Relaxed structures from a DFT study of Co on C's site at the 30° Shockley partial in C (Fd-3m)

They can include metastable forms and reference structures, such as a clean host or a free molecule. Learned potentials proposed many of the starting structures, and made any amorphous part.

The defect in the perfect supercell (C575Co, net moment 1 μB), relaxed in r2SCAN:
576
Lattice="13.0796 -12.3316 0 13.0796 12.3316 0 0 0 10.0687" pbc="T T T"
C 13.079 -10.789 -0.001
C 14.532 -10.277 0
C 10.173 -8.73 -0.001
C 14.531 -8.736 0
C 11.626 -8.218 -0.001
C 15.983 -8.224 0.001
C 7.266 -6.676 -0.001
C 11.626 -6.678 0
C 15.982 -6.683 0.002
C 8.719 -6.164 -0.001
C 13.078 -6.166 0
C 17.433 -6.171 0.003
C 8.719 -4.623 0
C 13.077 -4.625 0
C 17.417 -4.626 0.01
C 5.813 -4.109 0
C 10.172 -4.111 0
C 14.529 -4.111 0.001
C 18.868 -4.114 0.008
C 5.813 -2.569 0
C 10.173 -2.57 0
C 14.531 -2.569 0
C 23.245 -2.571 -0.001
C 2.906 -2.056 0
C 7.266 -2.056 0
C 11.626 -2.057 0
C 15.983 -2.054 -0.001
C 2.906 -0.515 0
C 7.266 -0.516 0.001
C 11.627 -0.517 0.001
C 15.984 -0.512 -0.001
C 20.334 -0.477 0.01
C 0 0 -0.001
C 4.359 -0.002 0
C 8.72 -0.003 0.001
C 13.08 -0.002 0
C 21.799 0.016 -0.001
C 4.358 1.538 0.001
C 8.72 1.536 0.002
C 13.081 1.539 0.001
C 21.799 1.553 -0.001
C 10.176 2.047 0.002
C 5.812 2.05 0.002
C 14.533 2.055 0
C 5.811 3.589 0.003
C 10.178 3.584 0.006
C 14.534 3.596 0.001
C 18.891 3.603 -0.001
C 7.266 4.101 0.005
C 11.63 4.103 0.003
C 15.986 4.112 0
C 7.268 5.638 0.011
C 11.633 5.644 0.005
C 15.987 5.653 0
C 8.746 6.108 0.044
C 13.084 6.162 0.002
C 17.44 6.168 0
C 13.085 7.705 0.003
C 17.44 7.709 0
C 10.201 8.199 0.024
C 14.536 8.22 0
C 14.533 9.762 0
C 8.825 7.574 0.175
C 21.077 -2.57 1.248
C 12.352 -10.275 1.258
C 12.352 -8.734 1.258
C 16.711 -8.738 1.26
C 9.446 -8.217 1.258
C 13.805 -8.221 1.259
C 9.446 -6.677 1.258
C 13.804 -6.68 1.259
C 18.164 -6.685 1.261
C 6.54 -6.163 1.258
C 10.899 -6.165 1.258
C 15.256 -6.167 1.26
C 6.54 -4.623 1.258
C 10.899 -4.624 1.258
C 15.252 -4.625 1.262
C 19.618 -4.634 1.263
C 7.993 -4.11 1.258
C 12.351 -4.111 1.259
C 16.701 -4.111 1.263
C 21.081 -4.131 1.288
C 3.633 -2.569 1.258
C 7.993 -2.57 1.259
C 12.352 -2.571 1.259
C 16.708 -2.568 1.258
C 5.086 -2.056 1.259
C 9.446 -2.057 1.259
C 13.805 -2.056 1.258
C 18.162 -2.051 1.256
C 22.525 -2.056 1.254
C 0.727 -0.514 1.258
C 5.086 -0.516 1.259
C 9.447 -0.517 1.26
C 13.806 -0.515 1.258
C 18.163 -0.507 1.258
C 22.525 -0.509 1.255
C 2.179 -0.001 1.258
C 6.539 -0.003 1.26
C 10.901 -0.005 1.26
C 15.258 0.001 1.258
C 19.613 0.02 1.262
C 23.979 0.002 1.257
C 2.179 1.54 1.259
C 6.539 1.536 1.26
C 10.902 1.534 1.261
C 15.259 1.542 1.258
C 23.979 1.544 1.257
C 19.615 1.555 1.261
C 7.993 2.047 1.262
C 3.632 2.053 1.259
C 12.355 2.05 1.26
C 16.712 2.058 1.258
C 21.071 2.064 1.258
C 7.995 3.585 1.265
C 12.357 3.591 1.261
C 16.713 3.599 1.258
C 21.072 3.603 1.258
C 5.085 4.106 1.261
C 9.458 4.081 1.277
C 13.809 4.108 1.26
C 18.165 4.115 1.258
C 9.464 5.601 1.287
C 13.81 5.649 1.26
C 18.166 5.655 1.258
C 10.912 6.15 1.27
C 6.539 6.157 1.263
C 15.262 6.166 1.259
C 10.93 7.699 1.278
C 15.262 7.707 1.259
C 12.369 8.217 1.268
C 16.714 8.222 1.258
C 12.354 9.761 1.259
C 13.807 10.276 1.258
C 13.079 -10.79 2.516
C 14.532 -10.277 2.517
C 10.172 -8.732 2.516
C 14.532 -8.735 2.517
C 11.626 -8.22 2.517
C 15.985 -8.223 2.518
C 7.266 -6.676 2.516
C 11.625 -6.679 2.517
C 15.984 -6.681 2.518
C 8.719 -6.164 2.517
C 13.078 -6.166 2.517
C 17.438 -6.168 2.519
C 8.719 -4.623 2.517
C 13.077 -4.625 2.518
C 17.436 -4.626 2.518
C 5.813 -4.109 2.517
C 10.172 -4.111 2.517
C 14.528 -4.111 2.518
C 18.891 -4.114 2.517
C 5.813 -2.569 2.517
C 10.172 -2.57 2.517
C 14.531 -2.57 2.517
C 18.892 -2.569 2.513
C 23.254 -2.57 2.516
C 2.907 -2.055 2.517
C 7.266 -2.056 2.518
C 11.626 -2.057 2.517
C 15.984 -2.054 2.517
C 20.346 -2.055 2.509
C 2.906 -0.514 2.517
C 7.266 -0.517 2.518
C 11.627 -0.518 2.518
C 15.984 -0.512 2.516
C 20.344 -0.508 2.513
C 24.706 -0.513 2.515
C 0 0 2.516
C 4.359 -0.001 2.518
C 8.72 -0.005 2.519
C 13.08 -0.002 2.517
C 17.437 0.004 2.516
C 21.798 0.004 2.514
C 4.359 1.539 2.518
C 8.721 1.534 2.52
C 13.081 1.538 2.518
C 17.438 1.546 2.516
C 21.798 1.546 2.515
C 10.177 2.042 2.524
C 5.813 2.052 2.519
C 14.533 2.054 2.517
C 18.89 2.065 2.516
C 23.252 2.058 2.515
C 5.813 3.592 2.519
C 10.18 3.577 2.527
C 14.535 3.596 2.518
C 18.891 3.604 2.517
C 7.267 4.103 2.521
C 11.632 4.101 2.523
C 15.987 4.112 2.517
C 20.345 4.116 2.516
C 7.267 5.644 2.523
C 11.635 5.643 2.524
C 15.988 5.653 2.517
C 8.725 6.149 2.53
C 13.087 6.162 2.521
C 17.44 6.169 2.517
C 8.724 7.7 2.544
C 13.091 7.705 2.522
C 17.441 7.709 2.517
C 10.181 8.218 2.525
C 14.539 8.22 2.52
C 14.534 9.762 2.517
C 11.627 10.276 2.516
C 12.352 -10.275 3.775
C 12.352 -8.734 3.775
C 16.712 -8.736 3.776
C 9.446 -8.218 3.774
C 13.805 -8.221 3.776
C 9.446 -6.678 3.775
C 13.805 -6.68 3.776
C 18.165 -6.682 3.777
C 6.54 -6.162 3.775
C 10.899 -6.165 3.775
C 15.258 -6.167 3.776
C 6.54 -4.623 3.775
C 10.898 -4.624 3.775
C 15.257 -4.625 3.776
C 19.619 -4.627 3.777
C 7.993 -4.11 3.776
C 12.35 -4.111 3.776
C 16.71 -4.111 3.775
C 21.075 -4.113 3.78
C 3.634 -2.569 3.776
C 7.993 -2.57 3.776
C 12.352 -2.571 3.776
C 16.711 -2.569 3.774
C 21.073 -2.568 3.771
C 5.087 -2.055 3.776
C 9.446 -2.057 3.776
C 13.805 -2.056 3.775
C 18.165 -2.054 3.772
C 22.526 -2.054 3.772
C 0.727 -0.513 3.775
C 5.086 -0.515 3.776
C 9.447 -0.518 3.777
C 13.806 -0.515 3.776
C 18.165 -0.511 3.772
C 22.525 -0.511 3.772
C 2.18 0 3.775
C 6.54 -0.002 3.777
C 10.901 -0.006 3.778
C 15.258 0.001 3.775
C 19.618 0.005 3.77
C 23.979 0.002 3.773
C 2.179 1.541 3.776
C 6.54 1.538 3.777
C 10.903 1.531 3.779
C 15.259 1.542 3.775
C 19.617 1.549 3.772
C 23.979 1.544 3.774
C 7.994 2.05 3.778
C 12.355 2.05 3.778
C 3.633 2.054 3.776
C 16.711 2.059 3.774
C 21.072 2.061 3.772
C 7.994 3.59 3.78
C 12.358 3.59 3.779
C 16.712 3.6 3.775
C 21.072 3.601 3.774
C 5.086 4.108 3.777
C 9.45 4.099 3.781
C 13.809 4.108 3.777
C 18.165 4.117 3.774
C 9.45 5.641 3.783
C 13.812 5.649 3.778
C 18.166 5.656 3.775
C 6.54 6.162 3.779
C 10.905 6.16 3.78
C 15.263 6.166 3.777
C 10.907 7.705 3.779
C 15.265 7.708 3.776
C 12.36 8.22 3.777
C 16.715 8.222 3.776
C 12.355 9.762 3.775
C 13.808 10.277 3.775
C 13.079 -10.789 5.033
C 14.533 -10.276 5.034
C 10.173 -8.732 5.032
C 14.532 -8.735 5.034
C 11.626 -8.22 5.033
C 15.985 -8.222 5.035
C 7.266 -6.676 5.033
C 11.625 -6.679 5.034
C 15.984 -6.681 5.034
C 8.719 -6.163 5.033
C 13.078 -6.166 5.034
C 17.438 -6.167 5.035
C 8.719 -4.623 5.034
C 13.077 -4.625 5.033
C 17.436 -4.625 5.033
C 5.814 -4.109 5.034
C 10.172 -4.111 5.034
C 14.528 -4.111 5.032
C 18.891 -4.111 5.035
C 5.813 -2.569 5.035
C 10.173 -2.571 5.035
C 14.53 -2.569 5.033
C 18.892 -2.567 5.032
C 23.254 -2.567 5.031
C 2.907 -2.055 5.034
C 7.266 -2.056 5.035
C 11.626 -2.058 5.035
C 15.983 -2.054 5.032
C 20.345 -2.049 5.028
C 2.907 -0.514 5.034
C 7.266 -0.516 5.035
C 11.627 -0.518 5.035
C 15.984 -0.512 5.032
C 20.343 -0.503 5.027
C 24.706 -0.512 5.032
C 0 0.001 5.033
C 4.36 -0.001 5.035
C 8.72 -0.004 5.036
C 13.08 -0.002 5.035
C 17.436 0.005 5.03
C 21.798 0.006 5.029
C 4.359 1.54 5.035
C 8.721 1.536 5.036
C 13.081 1.538 5.035
C 17.437 1.547 5.031
C 21.799 1.548 5.03
C 10.176 2.046 5.036
C 5.813 2.053 5.035
C 14.533 2.054 5.034
C 18.889 2.068 5.028
C 23.252 2.059 5.032
C 5.813 3.594 5.036
C 10.178 3.584 5.036
C 14.535 3.596 5.035
C 18.89 3.605 5.03
C 7.267 4.106 5.037
C 11.63 4.104 5.036
C 15.987 4.112 5.034
C 20.345 4.116 5.032
C 7.267 5.647 5.037
C 11.633 5.646 5.035
C 15.988 5.653 5.035
C 8.723 6.158 5.036
C 13.085 6.163 5.035
C 17.44 6.169 5.034
C 8.722 7.706 5.022
C 13.089 7.706 5.033
C 17.441 7.709 5.035
C 10.179 8.221 5.032
C 14.538 8.221 5.034
C 14.535 9.763 5.034
C 11.628 10.278 5.032
C 12.353 -10.274 6.291
C 12.353 -8.733 6.292
C 16.712 -8.737 6.293
C 9.446 -8.216 6.291
C 13.805 -8.221 6.292
C 9.446 -6.677 6.292
C 13.804 -6.68 6.292
C 18.164 -6.682 6.293
C 6.54 -6.163 6.292
C 10.899 -6.164 6.292
C 15.256 -6.167 6.292
C 6.54 -4.623 6.293
C 10.899 -4.624 6.293
C 15.252 -4.624 6.289
C 19.617 -4.627 6.293
C 7.993 -4.11 6.293
C 12.351 -4.111 6.292
C 16.701 -4.11 6.287
C 21.077 -4.112 6.277
C 3.633 -2.569 6.293
C 7.993 -2.57 6.293
C 12.352 -2.571 6.293
C 16.707 -2.566 6.289
C 21.073 -2.555 6.285
C 5.086 -2.055 6.293
C 9.446 -2.057 6.293
C 13.805 -2.056 6.292
C 18.16 -2.049 6.288
C 22.525 -2.049 6.287
C 0.727 -0.513 6.292
C 5.086 -0.515 6.293
C 9.447 -0.517 6.294
C 13.806 -0.515 6.293
C 18.161 -0.504 6.286
C 22.526 -0.505 6.287
C 2.18 0 6.292
C 6.54 -0.002 6.294
C 10.9 -0.004 6.294
C 15.258 0.001 6.292
C 19.61 0.031 6.276
C 23.98 0.005 6.29
C 2.179 1.541 6.293
C 6.54 1.538 6.294
C 10.902 1.535 6.294
C 15.259 1.542 6.292
C 23.98 1.546 6.29
C 19.613 1.561 6.281
C 3.633 2.054 6.293
C 7.993 2.05 6.295
C 12.355 2.051 6.294
C 16.711 2.059 6.291
C 21.071 2.066 6.287
C 7.994 3.59 6.294
C 12.356 3.592 6.294
C 16.713 3.6 6.292
C 21.072 3.604 6.29
C 5.086 4.108 6.294
C 9.452 4.095 6.29
C 13.808 4.109 6.294
C 18.165 4.116 6.291
C 9.456 5.627 6.286
C 13.809 5.65 6.294
C 18.166 5.655 6.292
C 6.539 6.163 6.295
C 10.907 6.158 6.292
C 15.262 6.166 6.293
C 10.921 7.705 6.283
C 15.262 7.707 6.293
C 12.365 8.22 6.288
C 16.714 8.222 6.293
C 12.356 9.764 6.291
C 13.808 10.277 6.292
C 8.788 7.65 7.434
C 10.174 -8.729 7.549
C 17.417 -4.623 7.54
C 18.869 -4.11 7.543
C 18.884 -2.555 7.546
C 23.253 -2.561 7.543
C 15.983 -2.054 7.549
C 20.328 -1.986 7.521
C 15.984 -0.512 7.55
C 20.328 -0.463 7.519
C 24.707 -0.508 7.549
C 0.001 0.002 7.55
C 17.436 0.006 7.548
C 21.798 0.021 7.541
C 17.437 1.547 7.549
C 21.8 1.555 7.546
C 18.889 2.066 7.547
C 23.254 2.064 7.548
C 18.891 3.604 7.549
C 20.345 4.116 7.549
C 8.732 6.143 7.542
C 10.193 8.216 7.538
C 11.626 10.279 7.548
C 13.08 -10.788 7.55
C 14.532 -10.277 7.551
C 14.531 -8.735 7.551
C 11.627 -8.218 7.55
C 15.984 -8.224 7.551
C 7.266 -6.676 7.55
C 11.626 -6.678 7.551
C 15.982 -6.682 7.551
C 8.72 -6.163 7.551
C 13.079 -6.165 7.551
C 17.433 -6.17 7.55
C 8.719 -4.623 7.551
C 13.077 -4.624 7.551
C 5.813 -4.109 7.551
C 10.172 -4.111 7.551
C 14.529 -4.111 7.55
C 5.813 -2.569 7.552
C 10.173 -2.57 7.552
C 14.53 -2.569 7.55
C 2.906 -2.055 7.551
C 7.266 -2.056 7.552
C 11.626 -2.057 7.552
C 2.906 -0.515 7.551
C 7.266 -0.516 7.552
C 11.627 -0.517 7.552
C 4.359 -0.002 7.552
C 8.72 -0.003 7.553
C 13.08 -0.002 7.552
C 4.359 1.539 7.552
C 8.72 1.537 7.553
C 13.081 1.539 7.552
C 10.175 2.048 7.553
C 5.813 2.051 7.552
C 14.533 2.055 7.551
C 5.812 3.591 7.553
C 10.177 3.587 7.553
C 14.534 3.596 7.552
C 7.267 4.106 7.553
C 11.629 4.104 7.553
C 15.986 4.112 7.551
C 7.266 5.646 7.551
C 11.631 5.646 7.553
C 15.987 5.653 7.551
C 13.083 6.163 7.552
C 17.44 6.168 7.551
C 13.085 7.705 7.551
C 17.44 7.709 7.551
C 14.535 8.221 7.552
C 14.533 9.762 7.551
C 12.355 -10.27 8.809
C 12.354 -8.731 8.809
C 16.708 -8.742 8.811
C 9.446 -8.217 8.809
C 13.806 -8.22 8.81
C 9.446 -6.677 8.809
C 13.805 -6.679 8.81
C 18.152 -6.701 8.812
C 6.54 -6.163 8.809
C 10.899 -6.164 8.81
C 15.257 -6.166 8.81
C 19.479 -4.678 8.806
C 6.54 -4.623 8.81
C 10.899 -4.624 8.81
C 15.254 -4.624 8.81
C 7.993 -4.11 8.81
C 12.352 -4.111 8.81
C 16.704 -4.109 8.809
C 3.633 -2.569 8.81
C 7.993 -2.57 8.81
C 12.352 -2.57 8.81
C 16.708 -2.566 8.808
C 21.044 -2.32 8.765
C 5.086 -2.056 8.81
C 9.446 -2.057 8.81
C 13.805 -2.056 8.81
C 18.16 -2.048 8.806
C 22.531 -2.013 8.798
C 0.726 -0.514 8.809
C 5.086 -0.515 8.81
C 9.447 -0.517 8.811
C 13.806 -0.515 8.81
C 18.161 -0.505 8.807
C 22.541 -0.479 8.805
C 2.179 -0.001 8.81
C 6.54 -0.002 8.811
C 10.9 -0.004 8.811
C 15.258 0.001 8.809
C 19.611 0.022 8.803
C 23.986 0.018 8.807
C 2.178 1.539 8.81
C 6.54 1.538 8.811
C 10.902 1.535 8.812
C 15.259 1.542 8.81
C 19.615 1.556 8.807
C 23.984 1.553 8.808
C 3.63 2.051 8.811
C 7.994 2.051 8.812
C 12.354 2.051 8.811
C 16.712 2.059 8.809
C 21.071 2.064 8.807
C 7.994 3.591 8.813
C 12.356 3.592 8.812
C 16.712 3.599 8.809
C 21.072 3.603 8.808
C 5.079 4.098 8.812
C 9.452 4.1 8.813
C 13.808 4.109 8.811
C 18.165 4.116 8.809
C 9.457 5.636 8.818
C 13.809 5.65 8.811
C 18.166 5.655 8.809
C 6.524 6.146 8.814
C 10.905 6.156 8.813
C 15.261 6.166 8.81
C 10.908 7.696 8.813
C 15.262 7.707 8.81
C 12.357 8.217 8.811
C 16.714 8.222 8.81
C 12.351 9.761 8.809
C 13.805 10.276 8.81
Co 21.111 -4.048 8.879
C 18.884 -2.56 10.064
C 20.332 -2.011 10.066
C 24.705 -0.511 10.067
C 17.436 0.005 10.067
C 17.438 1.546 10.067
C 18.89 2.065 10.068
C 23.254 2.063 10.067
C 20.345 4.116 10.067
C 11.623 10.274 10.066
